DFT results

Task: estimate the WC result for the (110) surface of zinc-blende InSb in F-43m (18.4 Å film).
Answer: E$_{vac}$ − E$_{VBM}$ 4.39 eV
In experiments on the (110) surface of InSb (F-43m), the ionisation energy is 4.84 eV (single crystal, (110) face, 1x1 surface).

Q: What does GGA-PBE give for the (0 1 0) ordered AlP$_{0.5}$As$_{0.25}$Sb$_{0.25}$ surface in Cm, monoclinic (6.1 Å thick film)?
A: The E$_{vac}$ − E$_{VBM}$ is 5.26 eV.